{"compound": "Al2GaPAs2", "space_group": "P3m1", "system": "neutral vacant arsenic site (next to 3 Al and 1 Ga), 24-atom supercell, referenced to the pure elements", "method": "PET-OMat-S (machine-learned potential)", "formation energy E_f [eV]": 3.43}
{"compound": "Ge4Si3C", "space_group": "P3m1", "method": "r2SCAN", "E_f [eV per atom]": 0.33}
{"compound": "Mo3TaSe8", "system": "ultrathin sheet", "method": "r²SCAN+rVV10", "vacuum work function [eV]": 5.50}
{"compound": "Ti5NbN6", "space_group": "C2/m", "system": "(100) surface, 13.5 Å film", "method": "optB88-vdW", "vacuum work function [eV]": 3.57}